Computed values

According to HSE06 on r²SCAN geometries, an O atom (bonded to 2 In and 2 Zn at 2.07 to 2.17 Å) in a-InGaZnO4 at a low density of 5.53 g/cm³ (non-defective cell, melt-quench realization 5) (remark: such values missed their lab check; a learned potential made the glass) has a ¹⁷O C_Q of 4.48 MHz.